Simulation summary

[PBEsol] TiWC (space group I41md): lowest Γ-point phonon frequency excluding acoustic modes (imaginary reported as negative) = 141.4 cm^-1, ρab (phonon-limited, 300 K) = 33.52 μΩ-cm, phonon-limited resistivity along the c axis at 300 K = 34.02 μΩ-cm, electron-phonon interaction constant lambda = 0.349, conduction-electron mean free path at 300 K = 5.973 nm
[HSE06+BSE] K2GaBiO4 (space group P2/m): lowest direct exciton binding energy = 0.602 eV, lowest bright exciton energy = 2.643 eV, n at 589 nm including e–h interaction = 2.362
[PBEsol] KRb3SeTe (space group R3m): E_form = -1.01 eV atom⁻¹
[HSE06] WSiC2 (space group P63mc): calculated energy band gap = 0.00 eV
[PBE0] BaCa3Se4 (space group P63/mmc): calculated energy band gap = 3.42 eV
[r2SCAN] SrCaAu2Zn (space group Imm2), +1% strain applied along the [001] axis: lowest Γ-point phonon frequency excluding acoustic modes (imaginary reported as negative) = 55.18 cm^-1
[LDA] Y2SiSe (space group R-3m): calculated energy band gap = 0.00 eV
[r2SCAN+D4] Hg8S6TeSe (space group Pm): mean atomic volume = 27.2 A^3/atom